First-principles data

crystal & theory & adatom–Co bond length (shortest) at the lowest-barrier diffusion transition state [Å] & elevation above the unadsorbed surface's outermost atom at the activated state of the easiest hop [Å] & Bader charge at the transition state of the lowest-barrier hop [e] & magnitude of the adatom's Hirshfeld spin moment at the transition state of the lowest-barrier hop [μ_B] \\
\hline
single Ru adatom on fcc Co(100) & RPBE & 2.29 & 1.79 & -0.11 & 2.23 \\